Calculated properties

Calculations on a neutral tellurium vacancy (site 2 of 2) in Hf5S2Se6Te2 in P3m1 (45 atoms per supercell) with rVV10 yield a density of states within about 0.4 eV of the Fermi level of 0.310 states/eV per atom.
With LDA, we obtain for a neutral strontium vacancy (site 2 of 2) in Sr2CaSnTe4 in P2/m (32-site supercell, all Δμ = 0 relative to the elemental phases) (remark: doubtful: it includes the strain energy of another functional's geometry) a formation energy of 5.65 eV.
With r2SCAN+D3(BJ), we obtain for a neutral sulfur vacancy (site 3 of 6) in HfNbPtS6 in P3m1 (36 atoms per supercell) a density of states within about 0.4 eV of the Fermi level of 0.182 states/eV per atom.
With LDA, we obtain for the (10-10) facet of Cu2Al in P-3m1 (d_slab = 14.2 Å) (remark: doubtful: the cells may differ in a second way, such as a distortion that only some of them made, so their differences needn't come from the stated change) a density of states within about 0.2 eV of the Fermi level of 0.312 states/eV per atom.
With PBEsol, we obtain for manganese at the titanium position (next to 1 Rh, 1 Ta and 9 Ti) in Ti8Ta2Rh in P-1 (sublattice concentration 1/24) a density of states within about 0.4 eV of the Fermi level of 1.325 states/eV per atom.
Calculations on Bi substituting for Cu in CuZnO2 in P3m1 (25% Bi) with MS2 yield a density of states within about 0.4 eV of the Fermi level of 0.467 states/eV per atom.
With r2SCAN, we obtain for a neutral hydrogen vacancy in AgHS in C2/m (24 atoms per supercell) a calculated widest gap near the Fermi level of 0.939 eV and a calculated gap between filled and empty levels of 0.000 eV.
With PBEsol, we obtain for a (10-10) thin film of Hf2Ni4ZnIn (thickness ≈ 7 Å, Co substituted for the outermost Ni) a work function of 4.26 eV.
Calculations on ZrCoBC in P4/nmm with SevenNet-0 (machine-learned potential) yield a volume of 10.8 Å³/atom.
Calculations on SrCaCd2P3 in Cm with PBEsol yield a hole mass (harmonic mean over directions) of 0.316 m_e and an energy of mixing from Sr2Cd2P3 and Ca2Cd2P3 in the C2/m structure of 6.776 meV/atom.
Calculations on a neutral niobium antisite on the tantalum site in TiTaNbIr in F-43m (32-site supercell, all Δμ = 0 relative to the elemental phases) with PBEsol yield a formation energy of 0.10 eV.
With SCAN+rVV10, we obtain for SrRhO6At in P312 a formation energy of -1.41 eV/atom.
With MACE-MPA-0 (machine-learned potential), we obtain for CrTi2MoN4 in P3m1 a lowest optical phonon at the zone centre (negative if imaginary) of 102.7 cm⁻¹.
With r2SCAN, we obtain for the (010) surface of Pt5Pd4 in Immm (4.1 Å film) a density of states within about 0.2 eV of the Fermi level of 2.559 states/eV per atom.
With HSE06, we obtain for PdAu2In in P4/mmm a density of states within about 0.4 eV of the Fermi level of 0.333 states/eV per atom.
Calculations on Nb2FeB2 in P4/mbm with HSE06 yield a calculated band gap of 0.00 eV.